Calculated properties

DFT-r2SCAN run on AgBC4N4 (P-43m), at 1.5 GPa finished: computed smallest direct gap = 4.596 eV
DFT-HSE06 run on MgZnGa4O8 (Amm2) finished: computed smallest direct gap = 4.295 eV, median energy of the optical transitions = 11.69 eV [measured: Zn0.5Mg0.5Ga2O4 (alloy, spinel, Fd-3m): optical gap 4.75 eV (single crystal, pseudo-direct, optical absorption)]
DD-r2SCANH run on H8TiN2F6 (P-3m1), at 2 GPa finished: computed band gap = 10.24 eV
MACE-MPA-0 (machine-learned potential) run on ReCu2Zn (P4/mmm) finished: shear modulus (Hill average) = 57.57 GPa, Young's modulus (Hill average) = 156.8 GPa, elastic constant C11 = 309.2 GPa, elastic constant C12 = 141.0 GPa, elastic constant C13 = 149.2 GPa, elastic constant C33 = 222.3 GPa
DFT-r2SCAN run on Sc3Hf2TaRu6 (Cmmm) finished: volume = 16.4 Å³/atom
MGGAC run on Co21B6Sn2 (Fm-3m) finished: magnetic moment = 1.01 μB/atom [measured: saturation moment per atom 0.514 μB (tau (Cr23C6 type), per Co atom, extrapolated to 0 K and infinite field)]
MACE-MPA-0 (machine-learned potential) run on CrAg5 (Cmmm) finished: bulk modulus = 89 GPa
HSE06+D3 run on cinnabar (HgS) (remark: doubtful: two programs disagree under rev-vdW-DF2) finished: lattice constant a = 4.280 Å [measured: a = 4.149, c = 9.495 Å (cinnabar, 298 K, X-ray diffraction)]